Calculations on the reaction Ga(CH3)3(g) → Ga(CH3)2* + CH3* (dissociative adsorption) at the two atoms of one dimer (bare As and bare As) on clean GaAs(001)-β2(2×4) (the dimer is a top one, 2.55 nm² cell) with r²SCAN+rVV10 yield a Ga-As bond length of the newly formed bond in the product of 2.48 Å and a C-As bond length of the newly formed bond in the product of 1.97 Å. With LDA, we obtain for vacancy-compensated Fe-doped Hf0.5Zr0.5O2 (monoclinic, P21/c) with 6.25% Fe on cation sites and 1.56% vacancies on O sites (no applied stress, one SQS realization with cell contents Hf15Zr15Fe2O63) (remark: not checked against measurements) a smallest of the three pseudocubic lattice parameters of 5.067 Å, a pseudocubic lattice parameter b_pc, with a_pc ≤ b_pc ≤ c_pc of 5.136 Å and a longest pseudocubic lattice parameter of 5.228 Å. With RPBE, we obtain for P in place of Mo at the MoSi2(110) (tetragonal) / TaN(0001) (WC-type, Ta-terminated) coincidence interface (one solute per 0.71 nm² of interface, lattice-matched at 4:9 surface cells with a 0.1° twist, mismatch strain of 2.8% and 2.5% taken up by TaN) (remark: not checked against measurements; an idealized interface, with no sites tried inside the TaN) an impurity segregation energy at the most favourable site with respect to a substitutional lattice site in bulk MoSi2 (negative = exothermic) of -3.47 eV. With r2SCAN, we obtain for ordered Sc-for-Ga substitution (1 per 6 Ga sites) in GaN (space group P63mc) (wurtzite phase, neutral Ga5ScN6 cell with P31m symmetry, under uniaxial tensile stress in the [0001] direction) a length of the most stretched Ga–N bond at 12.5% tensile strain of 2.218 Å, a length of the most stretched Ga–N bond at 13.9% tensile strain of 2.297 Å, a length of the most stretched Ga–N bond at 14.5% tensile strain of 2.338 Å, a length of the most stretched Ga–N bond at 15% tensile strain of 2.380 Å, a length of the most stretched Ga–N bond at 15.3% tensile strain of 2.395 Å and a length of the most stretched Ga–N bond at 15.6% tensile strain of 2.424 Å. Calculations on the reaction O-H* + HfCp(NMe2)3 → O-Hf(C5H5)(NMe2)2* + HNMe2 (HfCp(NMe2)3 = (cyclopentadienyl)tris(dimethylamido)hafnium) at a full inhibitor layer of (dimethylamino)trimethylsilane (bound by SiMe3(NMe2) + H* → SiC3H9* + C2H7N; 2.8 per nm²), less one molecule per cell, on amorphous SiO2 with 4.1 OH per nm² (1.45 nm² cell) with ωB97M-V//r²SCAN+rVV10 (remark: not checked against measurements; one patch of a glass that a learned potential made; the slab has a lower form) yield an E_TS relative to the separated reactants of -0.65 eV, an activation energy from the adsorbed state of 0.20 eV, an E_TS(inhibited) − E_TS(uninhibited), each at its best site of 1.06 eV, a ΔE, separated reactants → adsorbed products of -1.35 eV and a ΔE_rxn (separated reactants → separated products) of -1.19 eV. With RPBE, we obtain for a cluster of 3 Ir atoms on the bare TiC(100) surface (most stable cluster geometry obtained, surface reaction not included) (remark: the same calculation in r2SCAN+rVV10 missed its lab check) an E_b/n relative to isolated adatoms (positive = attractive) of 0.80 eV, a formation energy per atom relative to the bulk metal of 1.34 eV and an E_bind per atom, free-atom reference (positive = stable) of 5.18 eV. With r²SCAN with semicore states, we obtain for an O atom (bonded to 1 In and 3 Zn at 1.95 to 2.09 Å) in amorphous multicomponent oxide with In, Ga and Zn cations in a mole ratio of 3:1:2 (non-defective cell, melt-quench realization 2) (remark: such values missed their lab check; a learned potential made the glass) a C_Q (e²qQ/h) of ¹⁷O of 3.25 MHz. With r2SCAN, we obtain for a Zn atom (bonded to 4 O; 3.67 Å from the defect) at an O vacancy holding one H (charge -1; as H on metal; the missing O was bonded to 3 In and 1 Zn; nearest metals In at 1.7 Å, Zn at 2.0 Å, In at 2.5 Å, In at 2.7 Å and In at 2.8 Å) in InGaZnO4 (amorphous, low density, 5.53 g/cm³) (remark: such values missed their lab check; a learned potential made the glass; it may ionize in a larger cell; metals trap two of the electrons, and in HSE06 such forms are almost never as stable as charge +1) a ⁶⁷Zn C_Q of 23.5 MHz and a η_Q of 0.73. With DD-PBE0 on HSE06 geometries, we obtain for the vacancy–carbon complex (V_N–C_N) in 2H-AlN (charge +3, spin 1/2, about Cs symmetry, nucleus: Al with 4 N at 1.88 to 1.92 Å, 4.82 Å from the atom with the most spin, mean of 2 alike) an e²qQ/h of ²⁷Al of 2.45 MHz and a N↑ − N↓ in the atom's Voronoi cell of 0.006 electrons. Calculations on P at the Σ13 (431)[-111] symmetric tilt grain boundary in bcc Mo (most stable interstitial site, one solute atom per 1.01 nm²) with r2SCAN (remark: this method missed its lab check) yield an E_seg relative to a substitutional site in bulk Mo (negative if bound) of -1.16 eV. Calculations on H2S adsorbate on hydroxylated α-phase Al2O3(1-102) with surface densities of 4.1 nm⁻² terminal OH and 4.1 nm⁻² bridging OH (undissociated, 0.82 molecules/nm²) with HSE06-D3//r²SCAN+rVV10 (remark: not checked against measurements; at best metastable, as a reacted form is lower in r2SCAN+rVV10) yield an energy of adsorption, negative when adsorption is favorable of -1.05 eV. With HSE06 on r²SCAN geometries, we obtain for an O atom (bonded to 2 In and 2 Zn; 3.92 Å from the defect) at an O vacancy (charge +2; the missing O was bonded to 1 In and 2 Zn; nearest metals Zn at 2.2 Å, Zn at 2.3 Å, In at 2.4 Å, Zn at 3.1 Å and In at 3.1 Å) in amorphous multicomponent oxide with In, Ga and Zn cations in a mole ratio of 2:1:3 (remark: such values missed their lab check; a learned potential made the glass; the sign means little, as η is near 1) a C_Q (e²qQ/h) of ¹⁷O of -2.75 MHz. Calculations on a single Cu adatom on Rh_1ML/Cu(111) (pseudomorphic) with PBEsol (remark: the same calculation in r2SCAN+rVV10 missed its lab check on metal adatoms; the added element's arrangement is assumed) yield an atomic adsorption energy with respect to the isolated atom (negative means binding) of -3.220 eV. With LAK + Boltzmann transport with a constant mean free path, we obtain for YRh2B2C (space group I4/mmm) (r2SCAN structure) (remark: the same calculation in r2SCAN missed its lab check) a low-field ordinary Hall constant at 295 K for a field applied along the a direction (positive if hole-like) of 2.31 ×10⁻¹⁰ m³/C, a normal Hall coefficient at 295 K in a weak magnetic field parallel to c (negative for n-type conduction) of 3.25 ×10⁻¹⁰ m³/C and an orientation-averaged normal Hall coefficient at 295 K (low field, negative for n-type conduction) of 2.63 ×10⁻¹⁰ m³/C. With HSE06, we obtain for self-trapped holes (a peroxide at charge +2) in amorphous In-Ga-Zn oxide (In:Ga:Zn = 1:3:2) (on atoms within a few Å of an O site at the top of the valence band, originally bonded to Ga at 1.91 Å, Zn at 1.94 Å, In at 2.02 Å, Fermi level at the conduction band minimum, against the perfect film) (remark: a learned potential made the glass; not checked against measurements, and a related check on crystals missed; one site in one model) a formation energy of the defect in the +2 charge state of 4.63 eV. With r²SCAN+rVV10, we obtain for the reaction Si-C + H2O → Si-OH + H-C of one molecule with one Si-C bond in hydrogen-free a-SiOC containing 9 at.% carbon (Si42C10O64 cell) (one representative site: d(Si–C) = 1.87 Å, attacked Si neighbors 2 O + 2 C, leaving C neighbors 4 Si, ∠Si–C–Si = 101°, 105°, 127° from this bond) (remark: not checked against measurements; the glass is a bond-switching model) an initial-state energy (molecule next to the bond) referenced to the free gas and the bare glass of 0.00 eV.